| Compound | Space group | Case | Theory | Result |
|---|---|---|---|---|
| purple gold (AuAl2) | - | - | PET-OMat-S (machine-learned potential) | frequency of the lowest Γ-point optical mode (negative values denote imaginary frequencies) 202.9 cm^-1 |
| YOF | P4/nmm | - | r2SCAN | frequency of the lowest Γ-point optical mode (negative values denote imaginary frequencies) 125.1 cm^-1 |
| rhombohedral Sc4Pt3 | R-3m, no. 166 | - | PBEsol | frequency of the lowest Γ-point optical mode (negative values denote imaginary frequencies) 71.95 cm^-1; e-ph resistivity at room temperature (I ∥ ab) 35.42 micro-ohm cm; phonon-limited electrical resistivity ρc at room temperature 38.78 micro-ohm cm; λe-ph 0.346; electronic mean free path at room temperature 6.021 nm |
| GaVO4 | F-43m | on the lattice of AlVO4 | HSE06 | frequency of the lowest Γ-point optical mode (negative values denote imaginary frequencies) -155.6 cm^-1 |
| cubic TiIrPdCu | F-43m, no. 216 | - | PBEsol | frequency of the lowest Γ-point optical mode (negative values denote imaginary frequencies) 150.7 cm^-1 |
| monoclinic ordered Ba1.5Sr0.5ZnAsSb | Pm, no. 6 | - | r2SCAN | frequency of the lowest Γ-point optical mode (negative values denote imaginary frequencies) 37.62 cm^-1 |
| hexagonal NbAl5 | P6_322, no. 182 | - | PBEsol | frequency of the lowest Γ-point optical mode (negative values denote imaginary frequencies) 123.9 cm^-1; e-ph resistivity at room temperature (I ∥ ab) 79.29 micro-ohm cm; phonon-limited electrical resistivity ρc at room temperature 60.30 micro-ohm cm; λe-ph 0.921; electronic mean free path at room temperature 3.080 nm |
| BiS2 | C2/m | - | MACE-MPA-0+D3(BJ) (machine-learned potential) | frequency of the lowest Γ-point optical mode (negative values denote imaginary frequencies) 26.25 cm^-1 |
| Ge4C | R3m | +2% biaxial strain in the (0001) plane | PBEsol | frequency of the lowest Γ-point optical mode (negative values denote imaginary frequencies) 49.26 cm^-1 |
| tetragonal La2SbSe | P4/mmm, no. 123 | - | PBEsol | frequency of the lowest Γ-point optical mode (negative values denote imaginary frequencies) 63.16 cm^-1; e-ph resistivity at room temperature (I ∥ ab) 25.72 micro-ohm cm; phonon-limited electrical resistivity ρc at room temperature 22.92 micro-ohm cm; λe-ph 0.254; electronic mean free path at room temperature 8.998 nm |
| cubic CdLa3O | Pm-3m, no. 221 | +2% [110] uniaxial strain, lateral dimensions fixed | HSE06 | frequency of the lowest Γ-point optical mode (negative values denote imaginary frequencies) 71.76 cm^-1 |
| tetragonal Ta2WB2 | P4/mbm, no. 127 | - | PBEsol | frequency of the lowest Γ-point optical mode (negative values denote imaginary frequencies) 133.1 cm^-1; e-ph resistivity at room temperature (I ∥ ab) 22.91 micro-ohm cm; phonon-limited electrical resistivity ρc at room temperature 14.15 micro-ohm cm; λe-ph 0.193; electronic mean free path at room temperature 13.34 nm |
| tetragonal Na2Mg2SbBi | P4mm, no. 99 | - | PBEsol | frequency of the lowest Γ-point optical mode (negative values denote imaginary frequencies) 65.08 cm^-1 |
| Rb4MgP2 | R-3m | on the lattice of Rb4CdP2 | r2SCAN | frequency of the lowest Γ-point optical mode (negative values denote imaginary frequencies) 38.04 cm^-1 |
| trigonal Hg2Zn4S3Se3 | P3m1, no. 156 | - | PBEsol | frequency of the lowest Γ-point optical mode (negative values denote imaginary frequencies) 21.63 cm^-1 |
| monoclinic ordered Al0.5Ga0.5VO4 | Cm, no. 8 | - | r2SCAN | frequency of the lowest Γ-point optical mode (negative values denote imaginary frequencies) 116.5 cm^-1; direction-averaged optical dielectric constant 4.898; static refractive index n(0) averaged over directions 2.213 |